Computed values

- CdCl2-type CoCl2 (R-3m): LDA+U hole mass (harmonic mean over directions) 1.125 m_e, largest spin moment on one atom 2.642 μB [expt.: ordered moment 3.1 μB (rhombohedral, for Co, neutron diffraction)]